Within rev-vdW-DF2, the reaction Rh(acac)(cod)* → Rh(CH3C(O)CHC(CH2)O)(cod)* + H* on Rh(111) precovered with 5.7 NH per nm² (1.57 nm² cell, acac: acetylacetonate, cod: 1,5-cyclooctadiene) is found to have a dTS(C-H), breaking bond of 1.50 Å, a rigid-slab imaginary frequency at the first-order saddle point, given as a positive number of 959 1/cm, a Bader charge on the adsorbate in the transition state (net) of -0.58 e and an E_ZPE(TS) − E_ZPE(IS) of -0.19 eV. CH₂CCHC* + O* -> CHCCHC* + OH* on Ir (111) was studied in rev-vdW-DF2 (remark: a much lower path may exist), where its dTS(C-H), breaking bond equals 1.35 Å, its length of the forming H-O bond in the transition state equals 1.22 Å, its rigid-slab imaginary frequency at the first-order saddle point, given as a positive number equals 1310 1/cm, its Bader charge on the adsorbate in the transition state (net) equals -1.07 e and its E_ZPE(TS) − E_ZPE(IS) equals -0.17 eV. Within rev-vdW-DF2, the reaction Ru(EtCp)2* → Ru(cyclo[C(CH2CH3)CCHCHCH])(EtCp)* + H* on Ru(10-15) precovered with 1.2 (EtCp) per nm² (1.69 nm² cell) is found to have a dTS(C-H), breaking bond of 1.49 Å, a rigid-slab imaginary frequency at the first-order saddle point, given as a positive number of 788 1/cm and a Bader charge on the adsorbate in the transition state (net) of -0.59 e. Within rev-vdW-DF2, the reaction CH3CH(CH)NCHCH* → CH3C(CH)NCHCH* + H* on Ni/Si-terminated NiSi(010) (axes b < a < c) is found to have a dTS(C-H), breaking bond of 1.45 Å, a rigid-slab imaginary frequency at the first-order saddle point, given as a positive number of 970 1/cm, a Bader charge on the adsorbate in the transition state (net) of -2.28 e and an E_ZPE(TS) − E_ZPE(IS) of -0.16 eV. Within rev-vdW-DF2, the reaction MeCpH* → (MeCp)* + H* on Al/Sc-terminated Al3Sc(111) (MeCpH: 1-methylcyclopentadiene) is found to have a dTS(C-H), breaking bond of 1.47 Å, a rigid-slab imaginary frequency at the first-order saddle point, given as a positive number of 892 1/cm, a Bader charge on the adsorbate in the transition state (net) of -1.47 e and an E_ZPE(TS) − E_ZPE(IS) of -0.15 eV. Within rev-vdW-DF2, the H-transfer step from adsorbed CH₂C(O)O to the Mo(110) surface, CH₂C(O)O* → CHC(O)O* + H* is found to have a dTS(C-H), breaking bond of 1.62 Å, a rigid-slab imaginary frequency at the first-order saddle point, given as a positive number of 1015 1/cm, a Bader charge on the adsorbate in the transition state (net) of -1.49 e and an E_ZPE(TS) − E_ZPE(IS) of -0.21 eV. Within rev-vdW-DF2, the reaction CH3NCH2* → CH3NCH* + H* on Si-terminated ZrSi2(021) (axes c < a < b) is found to have a dTS(C-H), breaking bond of 1.59 Å, a rigid-slab imaginary frequency at the first-order saddle point, given as a positive number of 923 1/cm, a Bader charge on the adsorbate in the transition state (net) of -1.38 e and an E_ZPE(TS) − E_ZPE(IS) of -0.18 eV. Within rev-vdW-DF2, the H-transfer step from adsorbed CH₃N(C)CH₂CNCH₃ to the Co(0001) surface, CH₃N(C)CH₂CNCH₃* → CH₃N(C)CH₂CNCH₂* + H* is found to have a dTS(C-H), breaking bond of 1.53 Å, a rigid-slab imaginary frequency at the first-order saddle point, given as a positive number of 955 1/cm, a Bader charge on the adsorbate in the transition state (net) of -0.96 e and an E_ZPE(TS) − E_ZPE(IS) of -0.16 eV. Within rev-vdW-DF2, cleavage of hydrogen from surface-bound CH₃OH, with CH₂OH and H both staying adsorbed, on Mo₃Si(110) terminated by silicon (remark: the barrier may be too low, as DFT didn't follow the whole path) is found to have a dTS(C-H), breaking bond of 1.70 Å, a rigid-slab imaginary frequency at the first-order saddle point, given as a positive number of 329 1/cm, a Bader charge on the adsorbate in the transition state (net) of -0.55 e and an E_ZPE(TS) − E_ZPE(IS) of -0.17 eV. the H-transfer step from adsorbed CH₂NCH₂ to the Cu(111) surface, CH₂NCH₂* → CH₂NCH* + H* was studied in rev-vdW-DF2, where its dTS(C-H), breaking bond equals 1.62 Å, its rigid-slab imaginary frequency at the first-order saddle point, given as a positive number equals 791 1/cm, its Bader charge on the adsorbate in the transition state (net) equals -0.30 e and its E_ZPE(TS) − E_ZPE(IS) equals -0.20 eV. the reaction CHNH2* → CNH2* + H* on Sc/Si-terminated ScSi(010) (axes c < a < b) was studied in rev-vdW-DF2 (remark: the program warned about an electronic state), where its dTS(C-H), breaking bond equals 1.63 Å, its rigid-slab imaginary frequency at the first-order saddle point, given as a positive number equals 1041 1/cm, its Bader charge on the adsorbate in the transition state (net) equals -1.79 e and its E_ZPE(TS) − E_ZPE(IS) equals -0.17 eV. the reaction cyclo[CH2CHCHCHCHCH]* → C6H6* + H* on Si-terminated hexagonal MoSi2(10-11) was studied in rev-vdW-DF2, where its dTS(C-H), breaking bond equals 1.63 Å, its rigid-slab imaginary frequency at the first-order saddle point, given as a positive number equals 607 1/cm, its Bader charge on the adsorbate in the transition state (net) equals -0.61 e and its E_ZPE(TS) − E_ZPE(IS) equals -0.17 eV.